Computed values

## NaMgBN2 (I-4m2)
BLYP results
total (electronic + ionic) dielectric constant: 6.5

## Na2CaHfTe4 (P2/m), at 2 GPa
HSE06 results
lowest q = 0 optical phonon frequency ν_opt (minus sign if imaginary): 48.60 cm^-1

## VPd3 (Pm-3m), +2.25% uniaxial strain along [111], other dimensions held
LAK results
remark: not the ground state
magnetization M: 0.41 Bohr magnetons per atom

## Pb5STe4 (R-3m)
PBEsol results
C13: 36.87 GPa
C33: 66.72 GPa
C44: 45.97 GPa
polycrystalline Poisson's ratio ν (Hill average): 0.256
longitudinal sound velocity vl (polycrystalline): 3.190 km s⁻¹
S-wave velocity of the polycrystalline material: 1.827 km s⁻¹